First-principles data

Compound  Space group  Method  Remark  Result
OsRe₆CN₂  P6̄m2, no. 187  DFT (r2SCAN)  -  crystal density 19.11 g/cc; energy of cohesion 7.11 eV per atom; total DOS at the Fermi energy 0.32 per eV per atom
Be₆Mg₂Te₃Se₅  P1, no. 1  a search for surface states (r2SCAN+rVV10)  may differ on a face or cut of like energy  calculated surface Eg with a semi-local functional 2.99 eV
WP₄O₁₂  I4̄, no. 82  DFT (r2SCAN)  -  bulk elastic modulus 67 GPa
AlNi₆Nb  P4/mmm, no. 123  DFT (r2SCAN)  -  shear modulus 109 GPa; Young's modulus E 280 GPa